Calculated properties

When the Ge_La defect in hexagonal La₂O₃ [P3̄m1, no. 164] (total spin moment of 1 μB in the -2 charge state and 0 μB in the -3 charge state) is calculated with DFT-HSE06 (remark: one charge is never the lowest (negative U); it has rearranged away from the named sites), the mass-weighted displacement ΔQ between charge states -2 and -3 is 3.64 amu^½ Å and the peak atomic displacement for the -2/-3 charge-state pair is 0.19 Å.
We ran DFT-HSE06 on the (v_B–O_N) defect complex in h-BN [P6₃/mmc, no. 194] (at the measured lattice, charge 0, spin 1, about C2v symmetry, nucleus: B with 3 N at 1.40 to 1.46 Å, 1.4 Å from the atom with the most spin, mean of 2 alike) (remark: in a test radical the isotropic part was over 25% off the all-electron value) and found that its smallest-magnitude principal value of the ¹¹B hyperfine tensor is 0.83 MHz, its intermediate-magnitude principal value of the ¹¹B hyperfine tensor is -8.68 MHz, its largest-magnitude principal value of the ¹¹B hyperfine tensor is -11.2 MHz and its core polarisation term of the ¹¹B isotropic HFCC is 0.59 MHz.
We ran DFT-r2SCAN on Ru [Fm3̄m, no. 225] (tensile loading in the [210] direction, uniaxial stress state) (remark: past the first instability in r2SCAN) and found that its lateral strain ε_lat normal to the plane containing the load axis and [001] at 20% longitudinal tensile strain is -1.7 %.
When an In atom (neighbours O at 2.10, 2.11, 2.20 and 2.21 Å; H at 1.82 Å; nearest metal In at 3.24 Å; 1.82 Å from the defect) at an O vacancy with one H 3.9 Å away (charge +1; as H on metal; the missing O was bonded to 1 In and 3 Zn; the metals nearest to the vacant site are Zn at 2.0 Å, Zn at 2.1 Å, Zn at 2.4 Å, In at 2.5 Å and In at 3.0 Å) in amorphous multicomponent oxide with In, Ga and Zn cations in a mole ratio of 3:1:1 is calculated with LAK on r²SCAN geometries (remark: such values missed their lab check, which had only other elements; a learned potential made the glass), the ¹¹⁵In NQCC (C_Q) is -116 MHz and the EFG asymmetry parameter η is 0.71.